First-principles data

KAlS2 (I4/mcm) | r2SCAN+rVV10 | volume per atom 22 Å³/atom
CuFeCl$_{4}$ (#112) | r2SCAN+U | volume per atom 25 Å³/atom
B20 cobalt monosilicide (#198) | GGA-PBE | volume per atom 11 Å³/atom
Tl$_{2}$HgGeSe$_{4}$ (#121) | r2SCAN+rVV10 | volume per atom 27 Å³/atom
Li$_{2}$RuSi (#216) | r²SCAN | volume per atom 12 Å³/atom
CsMo$_{3}$Se$_{3}$ (#176) | r²SCAN | volume per atom 26 Å³/atom
IrPt$_{2}$B$_{2}$ (#160) | r²SCAN | volume per atom 12 Å³/atom
Zr$_{2}$I$_{3}$Br (#8) | r2SCAN+rVV10 | volume per atom 31 Å³/atom
InAl$_{3}$As$_{4}$ (#121) | r²SCAN | volume per atom 24 Å³/atom
cubic MnLi4H6 (Im-3m) | r²SCAN | volume per atom 9 Å³/atom
Li$_{2}$BaSb (#129) | r²SCAN | volume per atom 32 Å³/atom
NaCuBe$_{2}$As$_{2}$ (#164) | HSEsol | volume per atom 16 Å³/atom
Mn2Se3 (R-3c) | r²SCAN | volume per atom 21 Å³/atom
lanthanum dialuminide (LaAl$_{2}$) (#191) | GGA-PBEsol | volume per atom 23 Å³/atom
CuPdGaGeSe$_{4}$ (#82) | r2SCAN+rVV10 | volume per atom 22 Å³/atom
Th$_{2}$O$_{2}$Se (#164) | r²SCAN | volume per atom 20 Å³/atom